Computed values

bare W(110), MoCl5 adsorbed on a full inhibitor layer of phenol (bound by phenol → C6H5O* + ½ H2; 2.7 per nm²), less one molecule per cell,, 1.48 nm² cell by r2SCAN+rVV10 → shortest distance from the molecule's Cl to the surface's W 2.41 Å, shortest distance from the molecule's Mo to the surface's W 2.75 Å, height of the precursor's Mo above the undisturbed layer's top heavy atom 0.3 Å, net Bader charge of the adsorbed molecule -1.63 e
distorted cubic TaN(100), bare, reaction HfCp(NMe2)3 → Hf(C5H5)(NMe2)2* + NMe2* (HfCp(NMe2)3 = (cyclopentadienyl)tris(dimethylamido)hafnium), 1.54 nm² supercell by optB88-vdW//r2SCAN+rVV10 (remark: r2SCAN+rVV10 missed its lab check on barriers; a structure isn't fully relaxed; includes a rearrangement of the surface; its electronic state is in doubt; the ideal slab's distortion is peculiar to this cell) → activation barrier (from the adsorbed state) 0.53 eV
bare copper(111), (2,4-dimethylpentadienyl)(ethylcyclopentadienyl)ruthenium adsorbed on a full inhibitor layer of 3-hexyne (bound by hexyne → C6H9* + ½ H2; 2.7 per nm²), 1.48 nm² supercell by r2SCAN+rVV10 → shortest distance from the molecule's H to an inhibitor's H 2.23 Å, height of the precursor's Ru above the undisturbed layer's top heavy atom 2.4 Å, net Bader charge of the adsorbed molecule 0.00 e
amorphous HfO2 surface with 6.7 OH per nm², after dissociative adsorption Mo(cht)(CO)3 → Mo(cht)(CO)2* + CO, reaction Mo(cht)(CO)2* + H2 → MoH(cht)(CO)2* + H* (with that H on an atom that held the fragment, with further changes of bonds), 1.19 nm² supercell by r2SCAN+rVV10 (remark: not checked against measurements; one patch of a glass that a learned potential made; other bonds change too; the precursor's own reaction is doubtful; the reference surface relaxed to a lower form; the saddle may be that of another motion; the surface rearranged as it relaxed) → activation barrier (from the adsorbed state) 0.93 eV, transition-state energy (relative to the separated reactants) 0.82 eV
bare ruthenium(10-10), tetrakis(dimethylamido)hafnium adsorbed on a full inhibitor layer of (dimethylamino)trimethylsilane (bound by SiMe3(NMe2) → SiC5H14N* + ½ H2; 2.2 per nm²), less one molecule per cell,, 0.92 nm² supercell by rev-vdW-DF2//r2SCAN+rVV10 (remark: not checked against measurements; crowded by its periodic images; its electronic state is in doubt; r2SCAN+rVV10's magnetism here may be an artefact) → molecular adsorption energy (negative if bound) -1.11 eV
amorphous SiO2 with 4.1 OH per nm², MoO2Cl2 adsorbed on a full inhibitor layer of phenol (bound by phenol + OH* → C6H5O* + H2O; 4.1 per nm²), less one molecule per cell,, 1.45 nm² cell by transition-state theory on HSE06-D3(BJ)//r2SCAN+rVV10 (remark: not checked against measurements; one patch of a glass that a learned potential made; the slab has a lower form; with estimated vibrations) → log10 of the rate constant of molecular desorption in s⁻¹ (250 °C) 11.4, log10 of the rate constant of molecular desorption in s⁻¹ (400 °C) 12.5
clean (100) surface of TiN, reaction [C3H7O]* + MoO2Cl2 → Cl* + [C3H7O]MoO2Cl at a full inhibitor layer of isopropanol (bound by iPrOH → C3H7O* + ½ H2; 5.0 per nm²), less one molecule per cell,, surface cell area 1.78 nm², p = 10 Pa by transition-state theory on rev-vdW-DF2//r2SCAN+rVV10 (remark: not checked against measurements; with estimated vibrations) → Arrhenius activation energy of the reaction from the adsorbed state (400 °C) 0.53 eV, log10 of the rate constant of the reaction from the adsorbed state in s⁻¹ (400 °C) 9.3, log10 of the reaction probability per collision (400 °C) -1.3